Simulation summary

dielectric-dependent range-separated hybrid r2SCAN run on coplanar S_Se–V_Se defect pair in 2D 2H-WSe2 (free-standing monolayer) finished: charge state with the lowest formation energy at midgap EF = 0.00 e, upper end of the range of stable charges = 0.00 e, stable charge state, min. = -1 e
DFT-HSE06 run on Ru_Te point defect in suspended monolayer 2H-MoTe2 finished: charge state with the lowest formation energy at midgap EF = 0.00 e, upper end of the range of stable charges = 1 e, stable charge state, min. = -1 e
rev-vdW-DF2 run on fluorine adatom defect on an unsupported 2H-MoS2 monolayer with 4% in-plane biaxial tensile strain finished: charge state with the lowest formation energy at midgap EF = 0.00 e